DFT results

We ran r2SCAN+D3(BJ) on Sn3ZnO4 (I4mm, no. 107) (+1% [001] uniaxial strain) and found that its volume is 16.9 Å³ per atom.

We ran LAK on t-selenium (+3% biaxial strain parallel to (0001)) and found that its mean electron mass is 0.31 electron masses.